Calculated properties

Calculations on NaAgBr₂ (P3m1, no. 156) with DFT-PBE yield a formation energy of -1.01 eV/atom. Calculations on AgAu₃O₂ (R3̄m, no. 166) with DFT-PBEsol yield a formation energy of 0.01 eV/atom. With DFT (r2SCAN), we obtain for WPI (P6̄m2, no. 187) (remark: doubtful: it includes the strain energy of another functional's geometry) a formation energy of 0.40 eV/atom. Calculations on K₂SnO₂ (Immm, no. 71) with MACE-MPA-0 (machine-learned potential) yield a formation energy of -1.18 eV/atom. With DFT-PBE, we obtain for Zr₃V₂Si₃ (Cmcm, no. 63) a formation energy of -0.73 eV/atom. With DFT (LDA), we obtain for MgCdZnSe3 (P3m1) a formation energy of -0.77 eV/atom. Calculations on PbCaTi₂O₆ (Cmcm, no. 63) with MACE-MPA-0 (machine-learned potential) yield a formation energy of -2.85 eV/atom. Calculations on GaTaCGe (R3m, no. 160) with DFT-PBEsol yield a formation energy of 0.47 eV/atom. Calculations on LiNbS₂ (P3m1, no. 156) with DFT-PBE (remark: doubtful: it includes the strain energy of another functional's geometry) yield a formation energy of -1.19 eV/atom. Calculations on InGa₃N₃As (P3m1, no. 156) with PET-MAD-S 1.6 (machine-learned potential) yield a formation energy of -0.24 eV/atom. With rVV10, we obtain for GeGa₃SbSe₇ (P3m1, no. 156) a formation energy of -0.34 eV/atom. With DFT-PBE, we obtain for Ga₃AlAs₂Bi₂ (P3m1, no. 156) a formation energy of -0.11 eV/atom.